compound & space group & case & method & remark & substitutional energy [eV] \\
\hline
D019 WIr$_3$ & P6$_3$/mmc, no. 194 & Ni replacing Ir, substituted fraction x = 1/18 & SOGGA & doubtful: it includes the strain energy of another functional's geometry & 0.5 \\
Pt$_2$Ge & P31m, no. 157 & Cd replacing Pt (10-fold site), substituted fraction x = 1/18 & r2SCAN+SOC & doubtful: it includes the strain energy of another functional's geometry & 1.0 \\
Tl2ZrBr6 & R-3 & Cd substituting for Tl, 1 in 8 & PET-OMat-S (machine-learned potential) & doubtful: it includes the strain energy of another functional's geometry & 1.2 \\
IrCo2Cu2Al5 & C2/m & Ga substituting for Al (next to 3 Al, 3 Co, 3 Cu and 2 Ir), 1 in 15 & rVV10 & doubtful: it includes the strain energy of another functional's geometry & 0.6 \\
Pd$_{14}$ZnAs & Amm2, no. 38 & Cu replacing Pd (site 1 of 7), substituted fraction x = 1/28 & DFT (PBEsol) & - & -0.2 \\
Cu$_2$ZnGeTe$_4$ & I$\bar{4}$, no. 82 & Na replacing Cu (site 2 of 2), substituted fraction x = 1/8 & vdW-DF2 & doubtful: it includes the strain energy of another functional's geometry & -1.2 \\
CaC2-type YC$_2$ & - & Ba replacing Y, substituted fraction x = 1/8 & r2SCAN+D3(BJ) & - & 2.4 \\
3R-NbSe$_2$ & R3m, no. 160 & Bi replacing Se (site 1 of 2), substituted fraction x = 1/32 & PET-MAD-S 1.6 (machine-learned potential) & doubtful: it includes the strain energy of another functional's geometry & 2.1 \\
RbC$_2$O$_2$ & P$\bar{1}$, no. 2 & As replacing C, substituted fraction x = 1/12 & r2SCAN meta-GGA & - & 1.9 \\
Hf$_2$STe$_3$ & Pm, no. 6 & Sb replacing Te (site 2 of 3), substituted fraction x = 1/12 & rVV10 & - & 1.4 \\
NiAs-type SnCu & - & Mo replacing Sn, substituted fraction x = 1/16 & MACE-MPA-0 (machine-learned potential) & - & 2.5 \\
YRh$_2$Ga$_2$ & Cmme, no. 67 & Al replacing Ga (4-fold site), substituted fraction x = 1/12 & HSE06 hybrid DFT & - & -0.3 \\
TaWMo$_2$Se$_8$ & Imm2, no. 44 & Sc replacing Mo, substituted fraction x = 1/4 & MACE-MPA-0 (machine-learned potential) & doubtful: it includes the strain energy of another functional's geometry & -0.7 \\
NaCl-type ScSe & - & Mo replacing Sc, substituted fraction x = 1/16 & r2SCAN+SOC & doubtful: it includes the strain energy of another functional's geometry & 3.7 \\
beta-Ge$_3$N$_4$ & P6$_3$/m, no. 176 & Be replacing Ge, substituted fraction x = 1/18 & r2SCAN meta-GGA & - & 1.4 \\
TaPdCu$_4$ & F$\bar{4}$3m, no. 216 & Ag replacing Pd, substituted fraction x = 1/4 & r2SCAN meta-GGA & - & 1.2 \\